First-principles data

r2SCAN meta-GGA gives PdK2F5 (space group P4/mmm) a density of 3.27 g/cm³ and an energy above competing phases of 25 meV/atom.
r2SCAN meta-GGA gives MgLa4Si3O13 (space group P63) a density of 5.23 g/cm³, an energy above competing phases of -4 meV/atom and a cohesive energy of 6.75 eV/atom.
r²SCAN+U predicts that FeCu2Na3O6 (space group C2/m) has a density of 4.46 g/cm³ and an energy above competing phases of 55 meV/atom.
r2SCAN meta-GGA predicts that A15 Nb3Sb has a density of 9.03 g/cm³, an energy above competing phases of -140 meV/atom, a cohesive energy of 5.82 eV/atom and a states at Fermi level of 0.33 per eV per atom. As measured, it has a density of 8.83 g/cm³ (β-W).
r²SCAN+rVV10 predicts that L-Mg2NF has a density of 3.14 g/cm³, an energy above competing phases of 2 meV/atom and a cohesive energy of 4.40 eV/atom. Experiment gives it a density of 3.07 g/cm³ (tetragonal, X-ray density, powder X-ray diffraction).
DFT (PBEsol) predicts that ScZr2In (space group I4/mmm) has a density of 6.57 g/cm³, an energy above competing phases of 24 meV/atom and a states at Fermi level of 1.21 per eV per atom.
r2SCAN meta-GGA predicts that BiPd4Mg3 (space group R-3m) has a density of 8.62 g/cm³, an energy above competing phases of 29 meV/atom, a cohesive energy of 3.56 eV/atom and a states at Fermi level of 0.28 per eV per atom.
r2SCAN meta-GGA gives Zn4Pd4Zr3 (space group Immm) (no spin) a density of 8.49 g/cm³, a cohesive energy of 4.06 eV/atom and a states at Fermi level of 0.624 per eV per atom.